First-principles data

formula, case, theory, remark, "log₁₀ of the first-order rate constant for reaction from the adsorbed state, in s⁻¹, at 800 °C", "log₁₀ of the first-order rate constant for reaction from the adsorbed state, in s⁻¹, at 1000 °C"
Si(001)-(2×1)-H surface, "reaction GaCl3(g) + H* → GaCl2* + HCl(g) (exchange with a surface group; the two bonds swap partners) at a surface Ge atom next to Ge, A = 2.36 nm² per surface cell", transition-state theory on ωB97M-V//r2SCAN+rVV10, not checked against measurements, 7.1, 8.1